With r2SCAN meta-GGA, we obtain for interstitial H near the interface of amorphous ZrO2 on amorphous Al2O3 (5.8 Å into the amorphous ZrO2 from interface 2, bonded to 1 O at charge +1, bonded to 2 Zr at charge -1, Fermi level at the VBM of amorphous ZrO2, against H2 molecules) (remark: one site in one model; its depth differs with its charge; not checked against measurements) a formation energy (charge +1) of -2.77 eV.